Computed values

compound	case	functional	remark	result
Ni_5 on TiN(111) whose next N layer is fully replaced by O	lowest in energy among the flat-lying isomers	r2SCAN+rVV10	an idealized termination	r_min(Ni-Ni) within the cluster 2.25 Å; minimum distance to surface O atoms 1.88 Å; Q_Bader of the cluster 1.75 e; sum of the Hirshfeld spin moments of the cluster atoms 6.0 Bohr magnetons; E_adh (vs. isolated cluster at its as-adsorbed geometry, positive if bound) 5.44 eV
6-atom Ni nanocluster on the hydroxylated α-Al2O3(0001) surface carrying 15.3 bridging OH per nm²	lowest-energy non-flat-lying structure	r2SCAN+rVV10	-	r_min(Ni-Ni) within the cluster 2.24 Å; minimum distance to surface O atoms 2.00 Å; Q_Bader of the cluster 0.05 e; sum of the Hirshfeld spin moments of the cluster atoms 5.9 Bohr magnetons; E_adh (vs. isolated cluster at its as-adsorbed geometry, positive if bound) 2.70 eV
Ni6/Cu(111)	lowest-energy non-flat-lying structure	r2SCAN+rVV10	-	r_min(Ni-Ni) within the cluster 2.32 Å; minimum distance to surface Cu atoms 2.34 Å; Q_Bader of the cluster 0.10 e; sum of the Hirshfeld spin moments of the cluster atoms 5.5 Bohr magnetons; E_adh (vs. isolated cluster at its as-adsorbed geometry, positive if bound) 9.53 eV
clean m-HfO2(-111) surface with an adsorbed Ni_5 cluster	lowest in energy among the flat-lying isomers	r2SCAN+rVV10	-	r_min(Ni-Ni) within the cluster 2.24 Å; minimum distance to surface O atoms 1.87 Å; Q_Bader of the cluster 0.32 e; sum of the Hirshfeld spin moments of the cluster atoms 3.9 Bohr magnetons; E_adh (vs. isolated cluster at its as-adsorbed geometry, positive if bound) 6.32 eV
Ni_6 on θ-TaN(0001) terminated by 1 ML NH at the next N sites	lowest-energy non-flat-lying structure	PBEsol	the program warned about an electronic state; an idealized termination	r_min(Ni-Ni) within the cluster 2.23 Å; minimum distance to surface N atoms 1.92 Å; Q_Bader of the cluster 0.78 e; sum of the Hirshfeld spin moments of the cluster atoms 4.2 Bohr magnetons; E_adh (vs. isolated cluster at its as-adsorbed geometry, positive if bound) 3.84 eV
Ni_5 on Si(111):CH3, one CH3 per outermost Si atom	lowest-energy non-flat-lying structure	r2SCAN+rVV10	may include a change of the surface itself; an atom lies within the surface	r_min(Ni-Ni) within the cluster 2.28 Å; minimum distance to surface H atoms 1.67 Å; sum of the Hirshfeld spin moments of the cluster atoms 0.0 Bohr magnetons; E_adh (vs. isolated cluster at its as-adsorbed geometry, positive if bound) 11.40 eV
3-atom Ni cluster supported on α-cristobalite SiO2(101) with a single-silanol density of 4.9 nm⁻²	lowest in energy among the flat-lying isomers	r2SCAN+rVV10	the flat form isn't level	r_min(Ni-Ni) within the cluster 2.15 Å; minimum distance to surface O atoms 1.92 Å; Q_Bader of the cluster 0.13 e; sum of the Hirshfeld spin moments of the cluster atoms 2.0 Bohr magnetons; E_adh (vs. isolated cluster at its as-adsorbed geometry, positive if bound) 1.93 eV
clean AlN(10-10) surface with an adsorbed Ni_3 cluster	lowest in energy among the flat-lying isomers	r2SCAN+rVV10	-	r_min(Ni-Ni) within the cluster 2.24 Å; minimum distance to surface N atoms 1.90 Å; Q_Bader of the cluster -0.35 e; sum of the Hirshfeld spin moments of the cluster atoms 2.1 Bohr magnetons; E_adh (vs. isolated cluster at its as-adsorbed geometry, positive if bound) 6.13 eV
Ni2/W(110)	lowest in energy among the flat-lying isomers	r2SCAN+rVV10	-	r_min(Ni-Ni) within the cluster 2.48 Å; minimum distance to surface W atoms 2.39 Å; Q_Bader of the cluster -0.75 e; sum of the Hirshfeld spin moments of the cluster atoms 0.0 Bohr magnetons; E_adh (vs. isolated cluster at its as-adsorbed geometry, positive if bound) 7.94 eV